We ran rev-vdW-DF2//r²SCAN+rVV10 on the reaction MoOF4 → MoOF3* + F* on OH-terminated amorphous TiO2 (4.1 OH nm⁻²) (simulation cell cross-section 1.46 nm²) (remark: not checked against measurements; one patch of a glass that a learned potential made) and found that its reaction energy (from the separated reactants to the adsorbed products) is -1.05 eV. When the reaction Ru(PhEt)(chd)* → Ru(chd)* + PhEt* on Ru(10-11) (PhEt: ethylbenzene, chd: 1,3-cyclohexadiene) is calculated with RPBE//rev-vdW-DF2 (remark: the path may rise further; only an estimate, as no saddle converged), the activation barrier from the adsorbed reactant is 1.13 eV and the energy of the transition state relative to the gas-phase reactant is 1.08 eV. When the reaction AlH3(N(CH3)3)* → AlH3* + N(CH3)3* on Al/Ni-terminated NiAl(110) precovered with 3.7 (Cp) per nm² (cell cross-section 1.64 nm^2) is calculated with harmonic transition-state theory on r²SCAN+rVV10//rev-vdW-DF2 (remark: the same calculation in rev-vdW-DF2 missed its lab check on clean surfaces' barriers; only an estimate, as no saddle converged; may be too fast, as any rise to the separated fragments isn't counted), the log10 of the forward rate constant in s⁻¹ (200 °C) is 4.7, the log10 of the forward rate constant in s⁻¹ (300 °C) is 6.2, the log10 of the forward rate constant in s⁻¹ (400 °C) is 7.3 and the log10 of the reaction probability per collision from the gas (300 °C, if the layer doesn't block it) is -1.8. When a Zn atom (bonded to 3 O; 2.96 Å from the defect) at interstitial H (charge -1; as a hydroxyl; nearest metals Ga at 2.5 Å, In at 2.7 Å, Zn at 3.0 Å, In at 3.4 Å and In at 3.5 Å) in a-InGaZnO4 (cooling rate 270 K/ps) is calculated with HSE06 on r²SCAN geometries (remark: such values missed their lab check; a learned potential made the glass; it may ionize in a larger cell; metals trap two of the electrons, and in HSE06 such forms are almost never as stable as charge +1), the quadrupole coupling C_Q of ⁶⁷Zn is 50.2 MHz. We ran r²SCAN on a substrate-free layer, 1.84 nm thick, parallel to the (110) plane of CuAl2 [I4/mcm] (17-layer slab, Al-terminated on both sides, outermost Al–Al interlayer spacing 1.35 Å before relaxation, ordered F adlayer on the top surface at 4.9 atoms/nm², transport along [001] at 300 K, projected onto atomic spheres) and found that its share of the ballistic conductance (layer 6 from the top, Al) is 2.6 %, its share of the ballistic conductance (layer 7 from the top, Cu) is 13.6 %, its share of the ballistic conductance (layer 8 from the top, Al) is 2.5 %, its share of the ballistic conductance (layer 9 from the top, Al) is 5.4 %, its share of the ballistic conductance (layer 10 from the top, Al) is 2.7 % and its share of the ballistic conductance (layer 11 from the top, Cu) is 14.0 %. We ran HSE06 ΔSCF on r²SCAN geometries on an O atom (of a hydroxyl; neighbours Ga at 1.92 Å (which has 4 O), Zn at 2.08 Å (4 O), Zn at 2.22 Å (5 O); H at 0.970 Å; 0.97 Å from the defect) at interstitial H (charge +1; as a hydroxyl; nearest metals Ga at 2.4 Å, Zn at 2.5 Å, Zn at 2.6 Å, Ga at 2.8 Å and Zn at 3.1 Å) in amorphous GaZnO_x (Ga/Zn = 1/2) (remark: a learned potential made the glass; without the cell's charged background, about 0.2 eV higher per unit of positive charge) and found that its core-level O 1s binding-energy shift (relative to its element's mean in the defect-free film) is 2.43 eV. We ran HSE on ZrAl3-type Pd3In [I4/mmm] (r2SCAN-optimized geometry) and found that its mean Fermi velocity is 8.38 ×10⁵ m/s. We ran HSE on Cr replacing Si (Cr_Si) in low quartz (SiO2) (charge 0, spin 1, about C2 symmetry, nucleus: O with 2 Si at 1.61 Å, 4.04 Å from the atom with the most spin, mean of 2 alike) and found that its isotropic ¹⁷O hyperfine coupling a is -0.61 MHz, its axial ¹⁷O hyperfine coupling b (A∥ = a + 2b) is -0.22 MHz, its quadrupole coupling eQVzz/h of ¹⁷O is -5.30 MHz, its field-gradient asymmetry η is 0.24 and its net spin on the atom (in its Voronoi cell) is 0.001 electrons. We ran HSE06 on r²SCAN+rVV10 geometries on monoclinic (P21/c) ZrO2 with Ti on 6.25% of the cation sites (clamped to the polar phase's (001) plane at +2% biaxial strain, in its own lowest orientation, one quasi-random Zr30Ti2O64 cell) (remark: not checked against measurements) and found that its computed band gap (counting any defect levels) is 4.68 eV. When an O dangling bond (backed by one Al) (charge -1; 1.3 Å into the amorphous Al2O3 from the interface; nearest its centre are O at 0.0 Å, Al at 1.7 Å and Al at 1.9 Å) in a stack of non-crystalline Al2O3 on top of a single MoS2 monolayer is calculated with PBEsol on HSE06+D3(BJ) geometries (remark: atoms' shifts narrowly missed their lab check; one small model of the interface), the initial-state O 1s binding-energy shift caused by the defect (one atom 3.1 Å from the defect's centre) is -0.44 eV, the initial-state S 2p binding-energy shift caused by the defect (one atom 3.2 Å from the defect's centre) is -0.24 eV, the initial-state O 1s binding-energy shift caused by the defect (one atom 3.2 Å from the defect's centre) is -0.14 eV, the initial-state S 2p binding-energy shift caused by the defect (one atom 3.3 Å from the defect's centre) is -0.30 eV, the initial-state Al 2p binding-energy shift caused by the defect (one atom 3.3 Å from the defect's centre) is -0.40 eV and the initial-state S 2p binding-energy shift caused by the defect (one atom 3.5 Å from the defect's centre) is -0.21 eV. When diffusion of the Ti vacancy along the coincidence interface of C54 TiSi2(001) with Ru(0001) (matched at 1:3 surface cells, rotated by 29.9°, Ru strained by 2% and 1.4%, with a the shortest axis and c the longest) is calculated with GGA-PBEsol (remark: the same calculation in r2SCAN missed its lab check; an idealized interface), the segregation energy from the same defect in bulk TiSi2 (negative if bound) is -1.10 eV. When a single added K atom in borophosphosilicate glass of composition B:P:Si = 3:2:14 (in charge state +1, mean value across supercells) is calculated with r²SCAN+rVV10 on r²SCAN geometries (remark: not checked against measurements; the glass is a bond-switching model), the barrier to migrate 10 Å from its lowest site is 1.97 eV. When ZrCuSn [Pnma] (r2SCAN structure, axes b < a < c) is calculated with r²SCAN, the product ρλ of resistivity and mean free path (constant mean free path, along a) is 14.4 ×10⁻¹⁶ Ω m², the product ρλ of resistivity and mean free path (constant mean free path, along b) is 27.8 ×10⁻¹⁶ Ω m², the product ρλ of resistivity and mean free path (constant mean free path, along c) is 29.3 ×10⁻¹⁶ Ω m² and the product ρλ of resistivity and mean free path (constant mean free path, from the conductivity's mean over directions) is 21.5 ×10⁻¹⁶ Ω m². When Si_ad on Pd/Si-terminated Pd2Si(11-21) (Fe2P prototype) (terminating atoms displaced, lowest energy found at the periodicity of the truncated bulk) is calculated with r²SCAN (remark: not checked against measurements; the crystal distorts easily, so it may depend on the cell; the path runs obliquely to this direction), the magnitude of the saddle's imaginary frequency (along [11-2]) is 3.2 THz. We ran PBEsol (partly with r²SCAN force constants) + T-matrix and Boltzmann transport on Fe replacing Si (Fe_Si) in beta-Si3N4 (charge state -1, 5 unpaired electrons, free-carrier scattering neglected, defect concentration 1 × 10²⁰ cm⁻³, directionally averaged) (remark: the same calculation in r2SCAN missed its lab check on dopants that give free carriers; the defect's scattering is probably a little low; leaves out scattering by the defect's spin or reorientation; this method makes the pure crystal's conductivity far too high) and found that its lattice thermal conductivity at 300 K (with only the defect's force-constant change) is 99.7 W/(m K). When SiH4* dissociation to SiH3* + H* over the Ru/Si-terminated CsCl-type RuSi(110) slab is calculated with optB88-vdW//rev-vdW-DF2 (remark: the same calculation in rev-vdW-DF2 missed its lab check; it probably has a faster way to split), the activation barrier from the adsorbed reactant is 0.36 eV and the energy of the transition state relative to the gas-phase reactant is -1.01 eV.